Crystal & Symmetry & Theory & Effective mass of electrons [mₑ] \\
\hline
PdCu$_{3}$K$_{2}$F$_{12}$ & C2 & r2SCAN & 8.80 \\